Calculated properties

non-crystalline In–Ga–Zn oxide with [In]:[Ga]:[Zn] = 1:2:1, O atom (bonded to 1 In, 1 Ga and 1 Zn; 3.64 Å from the defect) at an O vacancy holding one H (charge -1; as H on metal; the missing O was bonded to 1 In and 2 Ga; nearest metals In at 1.6 Å, Ga at 1.7 Å, Ga at 2.0 Å, Zn at 3.4 Å and In at 3.8 Å) by HSE06 on r2SCAN geometries (remark: such values missed their lab check; a learned potential made the glass; metals trap two of the electrons, and in HSE06 such forms are almost never as stable as charge +1) => quadrupole coupling C_Q of ¹⁷O -4.00 MHz
amorphous InGaZnO4, O atom (bonded to 2 In and 1 Ga; 2.23 Å from the defect) at interstitial H (charge +1; as a hydroxyl; nearest metals Ga at 2.4 Å, Ga at 2.7 Å, Zn at 2.7 Å, Ga at 2.8 Å and Ga at 3.2 Å) by HSE06 on r2SCAN geometries (remark: such values missed their lab check; a learned potential made the glass; includes a lasting rearrangement of the glass) => quadrupole coupling C_Q of ¹⁷O 5.10 MHz
amorphous In-Ga-Zn oxide (In:Ga:Zn = 1:1:2), O atom (bonded to 1 In, 1 Ga and 1 Zn; 2.81 Å from the defect) at interstitial H (charge +1; as a hydroxyl; nearest metals Zn at 2.5 Å, Zn at 2.6 Å, In at 2.8 Å, Zn at 2.8 Å and Zn at 2.9 Å) by r2SCAN (remark: such values missed their lab check; a learned potential made the glass) => quadrupole coupling C_Q of ¹⁷O 6.17 MHz, field-gradient asymmetry η 0.57
amorphous In-Ga-Zn oxide (In:Ga:Zn = 2:2:1), O atom (bonded to 2 In and 2 Ga; 2.93 Å from the defect) at interstitial H (charge -1; as H on metal; nearest metals Ga at 1.5 Å, Ga at 2.5 Å, In at 2.6 Å, In at 3.0 Å and In at 3.1 Å) by r2SCAN (remark: such values missed their lab check; a learned potential made the glass; usually not the lowest form at this charge; includes a lasting rearrangement of the glass) => quadrupole coupling C_Q of ¹⁷O -3.70 MHz, field-gradient asymmetry η 0.67
non-crystalline In–Ga–Zn oxide with [In]:[Ga]:[Zn] = 2:1:3, O atom (bonded to 3 In and 1 Ga; 3.50 Å from the defect) at interstitial H (charge -1; as a hydroxyl; nearest metals Zn at 2.4 Å, Ga at 2.5 Å, In at 2.7 Å, In at 2.7 Å and In at 2.7 Å) by HSE06 on r2SCAN geometries (remark: such values missed their lab check; a learned potential made the glass; metals trap two of the electrons, and in HSE06 such forms are almost never as stable as charge +1; includes a lasting rearrangement of the glass; the sign means little, as η is near 1) => quadrupole coupling C_Q of ¹⁷O 3.04 MHz
amorphous In-Ga-Zn oxide (In:Ga:Zn = 3:2:1), O atom (bonded to 1 In, 1 Ga and 1 Zn; 2.85 Å from the defect) at interstitial H (charge -1; as a hydroxyl; nearest metals Zn at 2.3 Å, In at 2.5 Å, Ga at 2.6 Å, In at 2.8 Å and In at 3.4 Å) by HSE06 on r2SCAN geometries (remark: such values missed their lab check; a learned potential made the glass; it may ionize in a larger cell; metals trap two of the electrons, and in HSE06 such forms are almost never as stable as charge +1) => quadrupole coupling C_Q of ¹⁷O 4.39 MHz
non-crystalline In–Ga–Zn oxide with [In]:[Ga]:[Zn] = 2:1:2, O atom (bonded to 2 In, 1 Ga and 1 Zn at 1.86 to 2.49 Å), quenched sample no. 3, free of defects by r2SCAN (remark: such values missed their lab check; a learned potential made the glass) => quadrupole coupling C_Q of ¹⁷O 3.05 MHz, field-gradient asymmetry η 0.48
amorphous In-Zn-O with In:Zn = 1:5, O atom (bonded to 4 Zn at 1.94 to 2.01 Å), quenched sample no. 2, free of defects by r2SCAN (remark: such values missed their lab check; a learned potential made the glass) => quadrupole coupling C_Q of ¹⁷O 1.55 MHz, field-gradient asymmetry η 0.85
amorphous Ga-Zn-O with Ga:Zn = 2:1, O atom (bonded to 2 Ga and 1 Zn; 2.65 Å from the defect) at interstitial H (charge -1; as H on metal; nearest metals Ga at 1.6 Å, Ga at 2.1 Å, Ga at 2.9 Å, Zn at 3.1 Å and Zn at 3.2 Å) by r2SCAN (remark: such values missed their lab check; a learned potential made the glass; usually not the lowest form at this charge; includes a lasting rearrangement of the glass) => quadrupole coupling C_Q of ¹⁷O 5.62 MHz, field-gradient asymmetry η 0.58
non-crystalline In–Ga–Zn oxide with [In]:[Ga]:[Zn] = 10:1:1, O atom (neighbours In at 2.04 Å (which has 5 O), In at 2.08 Å (5 O), In at 2.22 Å (5 O); 2.71 Å from the defect) at interstitial H (charge -1; as H on metal; nearest metals In at 1.8 Å, In at 1.8 Å, In at 3.2 Å, In at 3.3 Å and In at 3.5 Å) by LAK on r2SCAN geometries (remark: such values missed their lab check; a learned potential made the glass; usually not the lowest form at this charge; includes a lasting rearrangement of the glass; the sign means little, as η is near 1) => quadrupole coupling C_Q of ¹⁷O 4.24 MHz, field-gradient asymmetry η 0.97
amorphous In-Zn oxide (In:Zn = 1:3), O atom (bonded to 2 In and 2 Zn at 1.99 to 2.20 Å), defect-free, quenched sample 1 by LAK on r2SCAN geometries (remark: such values missed their lab check; a learned potential made the glass) => quadrupole coupling C_Q of ¹⁷O 1.99 MHz
non-crystalline In–Ga–Zn oxide with [In]:[Ga]:[Zn] = 1:3:6, O atom (bonded to 1 In and 2 Zn; to 1 In and 3 Zn without the defect; 1.82 Å from the defect) at an O vacancy (charge +2; the missing O was bonded to 1 In and 2 Zn; nearest metals In at 2.1 Å, Zn at 2.3 Å, Zn at 3.0 Å, Ga at 3.3 Å and Zn at 3.4 Å) by r2SCAN (remark: such values missed their lab check; a learned potential made the glass) => quadrupole coupling C_Q of ¹⁷O -4.68 MHz, field-gradient asymmetry η 0.61
amorphous In-Ga oxide (In:Ga = 3:1), O atom (bonded to 4 In at 2.18 to 2.34 Å), defect-free, quenched sample 1 by r2SCAN (remark: such values missed their lab check; a learned potential made the glass) => quadrupole coupling C_Q of ¹⁷O 2.59 MHz, field-gradient asymmetry η 0.55
amorphous In-Ga-Zn oxide (In:Ga:Zn = 5:1:3), O atom (bonded to 4 In at 2.14 to 2.26 Å), defect-free, quenched sample 2 by HSE06 on r2SCAN geometries (remark: such values missed their lab check; a learned potential made the glass) => quadrupole coupling C_Q of ¹⁷O -2.72 MHz
amorphous In-Ga oxide (In:Ga = 1:1), O atom (bonded to 3 In and 1 Ga; 2.94 Å from the defect) at interstitial H (charge -1; as a hydroxyl; nearest metals Ga at 2.4 Å, Ga at 2.5 Å, In at 2.7 Å, In at 2.7 Å and Ga at 2.7 Å) by LAK on r2SCAN geometries (remark: such values missed their lab check; a learned potential made the glass; metals trap two of the electrons, and in HSE06 such forms are almost never as stable as charge +1; includes a lasting rearrangement of the glass) => quadrupole coupling C_Q of ¹⁷O -3.10 MHz